DFT results

Calculations on Cs₂ZnGeTe₄ [I-42m] with PET-OMat-S (machine-learned potential) yield a volume of 39.2 Å³/atom. With DFT (r2SCAN), we obtain for Mg2SnGeN4 [Pmn21] (-1% uniaxial strain along [100]) a volume of 12.7 Å³/atom. Calculations on SrN₆ [Fddd] (pressure: 7.5 GPa) with AM05 yield a volume of 13.1 Å³/atom. With DFT (r2SCAN), we obtain for Cd₂MgBeS₂Se₂ [Pm] a volume of 23.3 Å³/atom.